r2SCAN meta-GGA predicts that a niobium atom occupying a molybdenum lattice site (Nb_Mo) in MoCaO4 (I41/amd) (1 out of 6) has a total spin moment per cell of 1 μ_B and a max. atomic spin moment m_s of 0.218 μ_B.